DFT results

HSE06 with spin–orbit coupling run on SrZr(AsO4)2 (space group C2/m), holes finished: S at carrier concentration 1e+18 cm⁻³ and T = 300 K = 756 μV K⁻¹, S at carrier concentration 1e+19 cm⁻³ and T = 300 K = 557 μV K⁻¹, S at carrier concentration 1e+20 cm⁻³ and T = 300 K = 359 μV K⁻¹, S at carrier concentration 1e+21 cm⁻³ and T = 300 K = 162 μV K⁻¹
HSE06 with spin–orbit coupling run on ScNbIr2Sb2 (space group Pmn21), conduction electrons finished: S at carrier concentration 1e+18 cm⁻³ and T = 300 K = -452 μV K⁻¹, S at carrier concentration 1e+19 cm⁻³ and T = 300 K = -262 μV K⁻¹, S at carrier concentration 1e+20 cm⁻³ and T = 300 K = -124 μV K⁻¹, S at carrier concentration 1e+21 cm⁻³ and T = 300 K = -32 μV K⁻¹
HSE06 with spin–orbit coupling run on antifluorite dirubidium sulfide (space group Fm-3m), p-type conduction finished: S at carrier concentration 1e+18 cm⁻³ and T = 300 K = 814 μV K⁻¹, S at carrier concentration 1e+19 cm⁻³ and T = 300 K = 616 μV K⁻¹, S at carrier concentration 1e+20 cm⁻³ and T = 300 K = 418 μV K⁻¹, S at carrier concentration 1e+21 cm⁻³ and T = 300 K = 220 μV K⁻¹
r2SCAN with spin–orbit coupling run on Cd4Al6O12Te (space group I-43m), holes (remark: The holes are so heavy that they may hop rather than move in bands, which the calculation assumes) finished: S at carrier concentration 1e+18 cm⁻³ and T = 300 K = 788 μV K⁻¹, S at carrier concentration 1e+19 cm⁻³ and T = 300 K = 590 μV K⁻¹, S at carrier concentration 1e+20 cm⁻³ and T = 300 K = 391 μV K⁻¹, S at carrier concentration 1e+21 cm⁻³ and T = 300 K = 190 μV K⁻¹
r2SCAN with spin–orbit coupling run on PtGeSe3 (space group C2/m), p-type conduction (remark: The undoped crystal's own electrons and holes change the coefficient by 10 μV/K or more up to 10¹⁸ per cm³ at 900 K, and the second set's often at heavier doping and lower temperature too. Those values hang on the gap, and on giving electrons and holes the same relaxation time. r2SCAN usually makes a gap too narrow. HSE06 gives these bands a gap of 1.34 eV) finished: S at carrier concentration 1e+18 cm⁻³ and T = 300 K = 490 μV K⁻¹, S at carrier concentration 1e+19 cm⁻³ and T = 300 K = 294 μV K⁻¹, S at carrier concentration 1e+20 cm⁻³ and T = 300 K = 116 μV K⁻¹, S at carrier concentration 1e+21 cm⁻³ and T = 300 K = 24 μV K⁻¹
HSE06 with spin–orbit coupling run on SrGaSbO5 (space group C2/c), holes finished: S at carrier concentration 1e+18 cm⁻³ and T = 300 K = 718 μV K⁻¹, S at carrier concentration 1e+19 cm⁻³ and T = 300 K = 520 μV K⁻¹, S at carrier concentration 1e+20 cm⁻³ and T = 300 K = 322 μV K⁻¹, S at carrier concentration 1e+21 cm⁻³ and T = 300 K = 130 μV K⁻¹
r2SCAN with spin–orbit coupling run on Mg2ZnTeO6 (space group R3), conduction electrons finished: S at carrier concentration 1e+18 cm⁻³ and T = 300 K = -370 μV K⁻¹, S at carrier concentration 1e+19 cm⁻³ and T = 300 K = -183 μV K⁻¹, S at carrier concentration 1e+20 cm⁻³ and T = 300 K = -54 μV K⁻¹
HSE06 with spin–orbit coupling run on ordered Ba0.5Sr0.5As (space group P-62m), p-type conduction finished: S at carrier concentration 1e+18 cm⁻³ and T = 300 K = 441 μV K⁻¹, S at carrier concentration 1e+19 cm⁻³ and T = 300 K = 248 μV K⁻¹, S at carrier concentration 1e+20 cm⁻³ and T = 300 K = 94 μV K⁻¹, S at carrier concentration 1e+21 cm⁻³ and T = 300 K = 34 μV K⁻¹